Calculated properties

Crystal & Space group & Case & Functional & Average DOS within approximately ±0.4 eV of the Fermi level [states/eV per atom] \\
\hline
ordered Hf$_{0.25}$Zr$_{0.25}$Ti$_{0.5}$Si$_{0.5}$Ge$_{0.5}$ & Pm & 1/1 superlattice & revTPSS & 0.371 \\